First-principles data

Calculations on a (11-20)-oriented C3 Ca3 Se1 surface (P-6m2, #187) (film 6.1 angstroms in thickness) with r²SCAN+D3(BJ)-ATM yield a surface energy per unit area of 1.12 J/m2.